Simulation summary

1. SiGe3 [P3m1, trigonal]: DFT (r2SCAN) ρ 4.631 g/cm^3, avg. NN distance rNN 2.421 Å, cell parameter a 3.957 Å, c-axis length 13.01 Å, average of the 4 shortest interatomic distances from the Si site 2.404 Å
2. Sn9C7 [P3m1, trigonal]: DFT (LDA) average DOS within approximately ±0.4 eV of the Fermi level 0.278 states/eV per atom
3. Al3Sb2As [Cmcm]: DFT (LDA) average DOS within approximately ±0.4 eV of the Fermi level 0.357 states/eV per atom
4. MoWO5 [Amm2, orthorhombic]: GAM average DOS within approximately ±0.2 eV of the Fermi level 0.321 states/eV per atom
5. B8 aluminium arsenide, -1% (0001) biaxial strain: AM05 average DOS within approximately ±0.2 eV of the Fermi level 0.222 states/eV per atom, average electron speed at the Fermi level 6.370 10⁵ m/s, energy relative to the unstrained structure 1.365 meV/atom, direction-averaged in-plane stress σip (positive for tension) -1.404 GPa
6. C24H12Br6 [P-1]: r2SCAN+D3(BJ) (remark: doubtful: the cell isn't fully relaxed) atomic volume 13.8 Å^3/atom
7. Ag2HfWO6 [R3, rhombohedral]: DFT-PBEsol atomic volume 13.3 Å^3/atom
8. Sn3SeTe2 [P3m1, trigonal], P3m1 chemical order, 33% hetero-pairs: SOGGA atomic volume 28.8 Å^3/atom
9. ScZr2Au3Al3 [Amm2, orthorhombic], -1% (001) biaxial strain: r2SCAN-L atomic volume 18.4 Å^3/atom
10. TaFe4Hg [F-43m, cubic]: hybrid DFT (HSE06) atomic volume 14.6 Å^3/atom
11. Mg2AuCu3 [R-3m]: DFT (r2SCAN) atomic volume 15.2 Å^3/atom
12. CaCrCoC2 [I-4m2, tetragonal], uud state: DFT (LDA) (remark: doubtful: the run may have ended in a false, metastable or unconverged electronic or spin state) net magnetic moment μ 0.01 Bohr magnetons per atom
13. Na2SnCl4 [Cmmm, orthorhombic]: SCAN+rVV10 harmonic mean of the directional hole effective masses 1.567 m_e
14. 51R-SiC [R3m], +3.6% uniaxial strain along [0001]: DFT-PBEsol (remark: doubtful) average electron effective mass 0.50 m_e [measured: unstrained SiC (phase not stated): electron mass 0.6 m_e (mean value)]
15. Sc3TeS2 [P-3m1], -2.25% biaxial strain in the (0001) plane, other dimensions held: r2SCAN+D3(BJ) average DOS within approximately ±0.4 eV of the Fermi level 0.535 states/eV per atom, energy relative to the unstrained structure 11.30 meV/atom, direction-averaged in-plane stress σip (positive for tension) -3.647 GPa
16. Cu2CdSiO2Te2 [C2, monoclinic]: LAK harmonic mean of the directional hole effective masses 0.859 m_e